Computed values

1. FePt5 [No. 164]: WC DOS within ~0.2 eV of E_F 1.258 states/eV per atom, spin polarization near E_F -0.46 %, largest local magnetic moment (spin contribution) 2.970 μ_B